bare β-Ga2O3(010), surface Ga atom (bonded to H and 3 O; 0.1 Å above the adsorbate-free surface's top heavy atom) beside the adsorbed product of the step H2 → H* + H* (H2 dissociates at a bond to H), coverage 0.73 per nm² by r2SCAN+rVV10 (remark: the surface is metastable, as it has a lower form; the product may have lower forms) -> bond distance R(Ga–H) 1.53 angstrom, shortest Ga–O bond length 1.86 angstrom, maximum Ga–O bond length 1.93 angstrom
In-Ga-Zn oxide (amorphous, 1:3:6 metal atomic ratio), Ga atom (bonded to 4 O at 1.83 to 1.92 Å), pristine, quenched model 8 by r2SCAN meta-GGA (remark: such values missed their lab check; a learned potential made the glass) -> quadrupole interaction constant C_Q of the ⁷¹Ga nucleus 15.7 MHz, EFG asymmetry parameter η 0.55
Lu<sub>2</sub>Ni<sub>2</sub>In (space group Cmmm, No. 65), cell chosen so that a < b by r2SCAN+SOC (remark: not checked against measurements) -> electron-phonon coupling constant λ 0.269, a-axis transport EPC constant 0.278, electron–phonon transport coupling parameter λ<sub>tr</sub> for current along b 0.254, λ<sub>tr</sub> along the c axis 0.319, ω<sub>log</sub> 12.4 meV
layered hexagonal (held flat) AlN with Be on 8.33% of the cation sites and Si on 8.33% of the cation sites, stress-free, one quasi-random Al40Be4Si4N48 cell by HSE06 on r2SCAN+rVV10 geometries (remark: not checked against measurements) -> energy relative to the wurtzite phase 238.2 meV per formula unit
α-cristobalite SiO<sub>2</sub>(101) with 4.9 single Si-OH groups per nm², reaction O-Fe(C5H5)* + NH3 → O-Fe(NH2)* + CpH (co-reactant's ligand exchange; following O-H* + FeCp2 → O-Fe(C5H5)* + CpH; the grafted Fe is bonded to one O and one OH of the surface), cell cross-section 1.63 nm² parallel to the surface by transition-state theory on HSE06-D3(BJ)//r2SCAN+rVV10 (remark: r2SCAN+rVV10 missed its lab check on barriers; a lower path may exist; the products lie above the transition state) -> base-10 logarithm of the rate constant (s⁻¹) at 400 °C, with the adsorbed state as the initial state 1.8
gaseous AsMe2(NiPr2)⁺, doublet, cation of: (diisopropylamino)dimethylarsine by ωB97X-D3(BJ) (remark: the ion is at best metastable) -> Hirshfeld charge of the arsenic atom 0.41 e, Hirshfeld partial charge on each Me ligand 0.09 e, stockholder charge on the diisopropylamide ligand 0.43 e, Hirshfeld spin population ρ<sub>spin</sub>(As) 0.29, unpaired spin population on each methyl ligand from Hirshfeld analysis 0.06, diisopropylamido-ligand Hirshfeld spin 0.59
amorphous indium gallium oxide with an atomic In:Ga ratio of 1:2, In atom (bonded to 6 O at 2.05 to 2.30 Å), pristine, quenched model 6 by HSE06 on r2SCAN geometries (remark: such values missed their lab check, which had only other elements; a learned potential made the glass) -> ¹¹⁵In NMR quadrupolar coupling parameter C_Q -210 MHz
the reaction Si2Cl6* → 2 SiCl3* on Si-terminated C54-TiSi2(111) precovered with 3.7 N(CH3)2 per nm², 1.36 nm² cell by harmonic transition-state theory on rev-vdW-DF2 (remark: this method missed its lab check on clean surfaces' barriers; only an estimate, as no saddle converged; may be too fast, as any rise to the separated fragments isn't counted) -> log10 k<sub>fwd</sub> (s⁻¹) at 200 °C -5.5, log10 k<sub>fwd</sub> (s⁻¹) at 300 °C -2.0, log10 k<sub>fwd</sub> (s⁻¹) at 400 °C 0.5, common logarithm of the reaction probability per surface collision from the gas phase at 300 °C, layer blocking not included -15.1